## stannite Cu2CdGeSe4 [I-42m]
r2SCAN results
bulk modulus: 64 GPa

## potassium nickel(IV) periodate [P312]
a fit to the RPA's screening (on r²SCAN's bands) results
inverse range of the screening: 1.29 Å⁻¹

## CaMg15Ge16AsN31 [P1]
r2SCAN results
bulk modulus: 152 GPa

## InI [Cmcm]
optB86b-vdW results
density: 5.50 g/cm³
energy above competing phases: -91 meV/atom
observed: density 5.32 g/cm³

## YPdIn2 (021) surface [Cmcm]
r2SCAN results
surface energy: 1.1 J/m²

## Sr2Bi2O5 [P21/m]
HSE06 results
volume: 19 Å³ per atom

## W42Tc6Si11 [P4mm]
r2SCAN results
density: 15.98 g/cm³
energy above competing phases: 30 meV/atom
cohesive energy: 7.31 eV/atom
states at Fermi level: 0.28 per eV per atom

## LiUO3Cl [Imma]
r²SCAN+rVV10 results
net moment: 0.0 μB per atom